DFT results

- Heusler AlCu2Zr (space group Fm-3m): PBEsol density of states within about 0.2 eV of the Fermi energy 0.317 states/eV per atom, average vF 7.085 10⁵ m/s, VRH shear modulus G 51.65 GPa, Hill-averaged Young's modulus 138.1 GPa, elastic modulus C11 186.1 GPa, elastic modulus C12 118.1 GPa
- Cu3Au-type Cu3Pt: PW91 (remark: doubtful) density of states within about 0.2 eV of the Fermi energy 0.422 states/eV per atom, average vF 5.583 10⁵ m/s
- Pt (space group Fm-3m): PBEsol density of states within about 0.2 eV of the Fermi energy 1.797 states/eV per atom, average vF 4.336 10⁵ m/s, direction-averaged Drude plasma frequency 8.882 eV, product of resistivity and electron mean free path, averaged over directions 3.454 10⁻¹⁶ Ω m² [experimental value: plasma energy 6.6 eV (300 K, infrared Drude fit)]
- beta-tin (space group I4_1/amd), under biaxial strain of +2% in the (001) plane: r2SCAN density of states within about 0.2 eV of the Fermi energy 0.461 states/eV per atom, average vF 13.14 10⁵ m/s, direction-averaged Drude plasma frequency 9.002 eV, intraband plasma frequency ωp (E ∥ ab) 9.306 eV, Drude plasma energy ħω_p along the c axis 8.363 eV, product of resistivity and electron mean free path, averaged over directions 8.708 10⁻¹⁶ Ω m²